ordered MgAu2Al0.5Ga0.5 (P-3m1), 1 + 1 superlattice by DFT-r2SCAN => density of states within about 0.4 eV of the Fermi energy 0.209 states/eV per atom
BaSrZn4Bi4 (P4/mmm), 1 + 1 superlattice by DFT-HSE06 => density of states within about 0.4 eV of the Fermi energy 0.232 states/eV per atom
W2IrPt (P2/m), 4 + 4 superlattice by r²SCAN-L => density of states within about 0.4 eV of the Fermi energy 0.567 states/eV per atom
Ag4SbBi (F-43m) by DFT-PBEsol => density of states within about 0.4 eV of the Fermi energy 0.354 states/eV per atom
Mg4RhNiAuAg (R3m), 1 + 1 superlattice by BLYP => density of states within about 0.4 eV of the Fermi energy 0.432 states/eV per atom
CaPdAlSi (R3m) by vdW-DF3-opt1 => density of states within about 0.4 eV of the Fermi energy 0.453 states/eV per atom
CrIr3 (Pm-3m) by optPBE-vdW => density of states within about 0.4 eV of the Fermi energy 0.814 states/eV per atom, spin polarization near EF 37.06 %, maximum site-projected spin moment 1.742 μ_B, MAE per atom (> 0 for easy axis) 0.000 meV per atom, MAE per unit volume (positive for easy-axis anisotropy) 0.000 MJ/m³, orbital contribution to the magnetic moment of the most magnetic element 0.053 μ_B
RuSb (Pnma) by BLYP => density of states within about 0.4 eV of the Fermi energy 0.870 states/eV per atom
AuIn2Sn2Sb (P2/m), 1 + 1 superlattice by DFT-HSE06 => density of states within about 0.4 eV of the Fermi energy 0.354 states/eV per atom
Zn2VSe4 (I-4) by DFT-r2SCAN => density of states within about 0.4 eV of the Fermi energy 0.261 states/eV per atom, spin polarization near EF 99.68 %, maximum site-projected spin moment 1.249 μ_B
PdAgAuSe (Amm2), 1 + 1 superlattice by TPSS => density of states within about 0.4 eV of the Fermi energy 0.301 states/eV per atom
ordered Ba0.5Ca0.5Ag2Ge2 (P4/mmm), 1 + 1 superlattice by DFT-r2SCAN => density of states within about 0.4 eV of the Fermi energy 0.327 states/eV per atom
Rh6FeIr (P-6m2), 1 + 1 superlattice by r²SCAN+SOC => density of states within about 0.4 eV of the Fermi energy 1.042 states/eV per atom, maximum site-projected spin moment 3.390 μ_B, largest magnitude of the atomic orbital moment μL 0.050 μ_B
CoSn2 (I4/mcm) by HISS => density of states within about 0.4 eV of the Fermi energy 0.287 states/eV per atom
TiMoMgC (P63mc) by DFT-HSE06 => density of states within about 0.4 eV of the Fermi energy 0.465 states/eV per atom
Ni3Li (Pm-3m) by SCAN+rVV10 => density of states within about 0.4 eV of the Fermi energy 0.813 states/eV per atom, spin polarization near EF -55.32 %, maximum site-projected spin moment 0.584 μ_B
TaW (Pm-3m) by TM => density of states within about 0.4 eV of the Fermi energy 0.759 states/eV per atom
W2RuAg (P4/mmm) by DFT-HSE06 => density of states within about 0.4 eV of the Fermi energy 0.425 states/eV per atom
Pt2Pd2SiGe (P4mm), 1 + 1 superlattice by DFT-PBEsol => density of states within about 0.4 eV of the Fermi energy 0.203 states/eV per atom
TaNiPt (Amm2), 1 + 1 superlattice by MS2 => density of states within about 0.4 eV of the Fermi energy 0.458 states/eV per atom
ordered Sn0.5Ge0.5SiC (I-4m2), 1 + 1 superlattice by vdW-DF2 => density of states within about 0.4 eV of the Fermi energy 0.299 states/eV per atom
V2FeRu (Pmmm), 3 + 3 superlattice by DFT-PBEsol => density of states within about 0.4 eV of the Fermi energy 1.308 states/eV per atom, spin polarization near EF 26.71 %, maximum site-projected spin moment 1.273 μ_B
ZnSe (Fm-3m) by DFT-r2SCAN => density of states within about 0.4 eV of the Fermi energy 0.294 states/eV per atom
RhIn2 (P4/mmm) by DFT-PBEsol => density of states within about 0.4 eV of the Fermi energy 0.487 states/eV per atom